Simulation summary

NaCl-type MgO with 4 Be substituted for Mg per 16 formula units, one quasi-random cell, (001) film clamped to the lattice of NbN, space group P1 | PBEsol (remark: not checked against measurements; the rock-salt cell is far from its ideal form) | lowest zone-center optical phonon (32-atom cell, no LO-TO splitting): 90 cm-1
zircon-type HfSiO4, Si-on-Hf antisite defect neighboring a Si-on-Hf antisite defect, charge +3, spin 3/2, about C1 symmetry, nucleus: O with 1 Si at 1.68 Å and 1 Hf at 2.18 Å, 2.82 Å from the atom with the most spin | HSE06 | isotropic ¹⁷O hyperfine coupling a: -17.7 MHz | axial ¹⁷O hyperfine coupling b (A∥ = a + 2b): -41.6 MHz | quadrupole coupling eQVzz/h of ¹⁷O: -13.6 MHz | field-gradient asymmetry η: 0.65 | net spin on the atom (in its Voronoi cell): 0.818 electrons | net s spin on the atom (in its PAW sphere): 0.013 electrons